Simulation summary

Formula  Space group  Case  Functional  Average volume per atom [Å³/atom]
Zr2Pt2S7Se  Cm, #8  at 4 GPa  MACE-MPA-0 (machine-learned potential)  20.4